[HSE06 hybrid DFT] MgBeSi₂P₄ in #82: calculated least direct gap = 1.96 eV
[r2SCAN meta-GGA] Mn3C2 in R-3c: net moment = 1.35 μB/atom
[RPBE] MnPt₈ in #139, (301) surface plane: adsorption energy of H by RPBE = -0.37 eV, adsorption energy of S by RPBE = -1.18 eV, adsorption energy of H less that of S by RPBE = 0.81 eV
[r²SCAN+D4] Hf2SiAsTe2 in P-4m2, (001) surface: surface energy = 0.15 J/m2
[r2SCAN meta-GGA] HfNb2B4 in Immm: density = 8.99 g/cm³, energy above competing phases = 12 meV/atom, cohesive energy = 7.21 eV/atom, states at Fermi level = 0.14 per eV per atom
[r2SCAN meta-GGA] SrNiAl2 in Cmcm, (041) surface, no spin: surface energy = 1.02 J/m2
[r2SCAN meta-GGA] Sc₆GeS₃ in #11: surface energy of the lowest termination of the easiest face = 1.04 J/m²
[a fit to the RPA's screening (on r²SCAN's bands)] Cs2SiP2 in Ibam: inverse range of the screening = 1.14 Å⁻¹
[r2SCAN meta-GGA] Y₂O₂(TeO₃) in #14: volume = 16.4 Å³/atom
[DD-r²SCANH with spin-orbit coupling] thoreaulite (SnTa₂O₆): calculated band gap = 3.47 eV
[r²SCAN+rVV10] Ge₃Te₂S in #156: energy of formation = -0.07 eV/atom
[r²SCAN+rVV10] copper tetracyanonickelate in #63: density = 2.60 g/cm³, energy above competing phases = 406 meV/atom, cohesive energy = 5.52 eV/atom
[r2SCAN meta-GGA] ScNiGa₅ in #123: volume = 15.9 Å³/atom
[r²SCAN+rVV10] Sn₂BiTe in #166: volume = 30.9 Å³/atom
[r2SCAN meta-GGA] Sc₃InS in #62, (101) surface plane (remark: on (101), next to Sc): energy of H2's fragments side by side in r2SCAN = -1.93 eV
[r2SCAN meta-GGA] chalcopyrite zinc germanium arsenide, (102) surface plane: surface energy = 0.74 J/m2
[r2SCAN meta-GGA] Cd5TeS4 in I-4, (211) surface: surface energy = 0.55 J/m2
[r²SCAN+rVV10] Gd₂Os in #11, (100) surface plane: work function = 2.82 eV
[TDDFT on the F centre (PBE0, in an embedded cluster)] ordered KBr₀.₅Cl₀.₅ in #166: mean energy of the F centre's absorption band by TDDFT = 2.43 eV, photon energy of the lowest part of the F centre's band by TDDFT = 2.299 eV, splitting of the F centre's band by TDDFT = 0.20 eV
[r2SCAN meta-GGA] Sr₂CuAl₇ in #115: volume = 21.3 Å³/atom
[r2SCAN meta-GGA] Sr2Zn2In in C2/c, (201) surface: work function = 2.78 eV
[a learned potential, on slabs that it relaxed and DFT didn't] CeB₂C in #166: mean surface energy of the equilibrium shape, from slabs that a learned potential relaxed and DFT didn't = 1.87 J/m², share of the equilibrium shape on its main form of face, from slabs that a learned potential relaxed and DFT didn't = 34 %, flatness of the equilibrium shape, from slabs that a learned potential relaxed and DFT didn't = 1.15, elongation of the equilibrium shape, from slabs that a learned potential relaxed and DFT didn't = 1, sphericity of the equilibrium shape, from slabs that a learned potential relaxed and DFT didn't = 0.95
[r2SCAN meta-GGA] stage-1 potassium graphite: elongation of the equilibrium shape = 1.03, flatness of the equilibrium shape = 11.14, share of the equilibrium shape on its main form of face = 82 %, mean surface energy of the equilibrium shape = 0.52 J/m², sphericity of the equilibrium shape = 0.42
[revTPSS] Hf3Zn3N in Fd-3m: net moment = 0.00 μB/atom
[HSE06 hybrid DFT] AgPt₂Se₄ in #227: calculated band gap = 0.00 eV
[r2SCAN meta-GGA] KAg₇Ta₄Nb₄O₂₄ in #107, (110) surface plane: surface energy = 1.18 J/m2
[r²SCAN+rVV10] Sc₄SeS₂ in #63: net moment = 0.00 μB/atom
[r2SCAN meta-GGA] FeCo₅Ga₄ in #166: bulk modulus = 189 GPa
[r2SCAN meta-GGA] CoSn in #191: net moment = 0.00 μB/atom
[r²SCAN+rVV10] 2H-gallium(II) sulfide, (0001) surface plane: surface energy = 0.13 J/m2
[HSE06 hybrid DFT] BiCdS₂Br in #12: calculated least direct gap = 2.61 eV, calculated band gap with spin-orbit coupling = 2.19 eV
[r²SCANh] ordered CuMg₁₄Ga₀.₅Al₀.₅O₁₆ in #65: net moment = 0.00 μB/atom